DFT results

| Crystal | Symmetry | Theory | DOS near E_F (about ±0.2 eV) [states/eV per atom] |
|---|---|---|---|
| SrPdZnGa₂ | I4̄m2, no. 119 | rVV10 | 0.482 |